According to r2SCAN, Ba2ScNbO6 (P4/mmm, #123) (+2% axial strain in the [110] direction) has an energy relative to the unstrained structure of 4.190 meV/atom and a uniaxial stress σ (positive in tension) of 5.008 GPa.
According to WC, GeSi3C4 (P3m1) has a CBM effective mass of 0.35 m_e.
At the PBEsol level, Na2AlBC2 (P-6m2, #187) (P = 6 GPa) shows a computed energy gap of 0.00 eV.
At the PBE level, mullite-type Bi2Al4O9 (+2% axial strain in the [010] direction) (remark: doubtful) shows a hole effective mass m_h* harmonically averaged over directions of 2.232 m_e.